DFT results

r²SCAN+rVV10 run on SiMe3(NMe2) adsorbed on bare TiN(111), ending in Ti, 1.08 intact molecules per nm² (remark: the slab's magnetism is unchecked; the slab's magnetism is probably much exaggerated; at best metastable, as a reacted form is lower in r2SCAN+rVV10) finished: shortest C_ads–Ti_surf bond distance = 2.61 Å, shortest N_ads–Ti_surf bond distance = 2.42 Å, shortest H_ads–Ti_surf bond distance = 2.19 Å, largest change in Si-N bond length on adsorption = 0.071 Å, largest change in C-N bond length on adsorption = 0.034 Å, largest change in C-H bond length on adsorption = 0.030 Å